Computed values

Compound; Symmetry; Theory; Remark; Result
MgY2La3; No. 123; r2SCAN; -; "unscreened intraband plasma energy 2.71 eV; smallest principal Drude plasma energy ħω_p 1.45 eV; position of the lowest plasmon resonance 10.45 eV; plasmonic figure of merit −ε′/ε″ at 633 nm 0.31; solar absorptance at zero transmittance 38 %; fraction of daylight transmitted by a 10-nm-thick film 25 %"
In2Pd6P; No. 189; r2SCAN; metallic, and in good metals electrons carry most of the heat; "B/G 3.51; compressional wave velocity 4.47 km s⁻¹; shear sound velocity 2.03 km s⁻¹; Debye-averaged speed of sound 2.29 km s⁻¹; T_Debye 271 K; κL,min 0.75 W m-1 K-1"
Cu5Mg7La; No. 44; r2SCAN; -; "imaginary part of the interband dielectric function at 0.5 eV 166; imaginary part of the interband dielectric function at 0.75 eV 74; imaginary part of the interband dielectric function at 1 eV 43; imaginary part of the interband dielectric function at 1.25 eV 25; imaginary part of the interband dielectric function at 1.5 eV 18; imaginary part of the interband dielectric function at 2 eV 14"
NaK4Rb3Br8; No. 166; r²SCAN+rVV10; -; "electron density-of-states effective mass 0.38 m₀; electron effective density of states (Nc) at 300 K 5.9e+18 cm^-3; energy separation between the two lowest conduction bands 1.20 eV; valence-band hole effective mass 3.1 m₀; hole DOS mass mdh 5.6 m₀; effective valence band density of states (300 K) 3.3e+20 cm^-3"
InRu5Ti4; No. 123; r2SCAN; -; "imaginary part of the interband dielectric function at 0.5 eV 21; imaginary part of the interband dielectric function at 0.75 eV 8.9; imaginary part of the interband dielectric function at 1 eV 6.9; imaginary part of the interband dielectric function at 1.25 eV 14; imaginary part of the interband dielectric function at 1.5 eV 26; imaginary part of the interband dielectric function at 2 eV 35"
In3ZrSc12; No. 123; r2SCAN; -; "first-neighbor distance r(Sc–Sc) 3.16 Å; dNN(Sc–In) 3.20 Å; dNN(Sc–Zr) 3.21 Å"
GaRhCu2; No. 216; r2SCAN; -; formation enthalpy -0.27 eV atom⁻¹
C10H11ClCuN4O; No. 2; r²SCAN+rVV10; -; "avg. Bader vol. (Cu) 11.2 Å3; avg. Bader vol. (C) 10.4 Å3; avg. Bader vol. (O) 15.9 Å3; avg. Bader vol. (N) 12.0 Å3; avg. Bader vol. (H) 5.9 Å3; avg. Bader vol. (Cl) 31.1 Å3"